| compound | symmetry | case | experiment | theory | remark | surface energy [J m⁻²] |
|---|---|---|---|---|---|---|
| HgZnSSe | #156 | (11-20) surface, 8.3 Å film | - | MACE-MPA-0+D3(BJ) (machine-learned potential) | - | 0.40 |
| Bi₂Mg₂Ca | #164 | (0001) surface, 22.8 Å film | - | PET-OMat-S+D3(BJ) (machine-learned potential) | - | 0.70 |
| wurtzite cadmium oxide | - | (10-10) surface, 12.6 Å film | CdO (Fm-3m): mean surface energy = 0.5 J/m² (rough surface enthalpy from heat of dissolution of powder, heat of solution calorimetry) | MACE-MPA-0+D3(BJ) (machine-learned potential) | - | 0.92 |
| In₃PAsSb | #44 | (100) surface, 10.9 Å film | - | DFT (PBEsol) | - | 0.53 |
| ZnSiO3 | C2/m | (001) surface, 11.0 Å film | - | DFT (PBEsol) | - | 0.76 |
| NiSi (nickel monosilicide) | #59 | (010) surface, 11.4 Å film | - | DFT-LDA | doubtful: it includes the strain energy of another functional's geometry | 2.02 |
| rock-salt CsCl | Fm-3m | (110) surface, 7.3 Å film | - | MS2 | doubtful: it includes the strain energy of another functional's geometry | 0.21 |
| R-manganese dioxide | - | (100) surface, 9.0 Å film | - | DFT-LDA | not the ground state | 1.34 |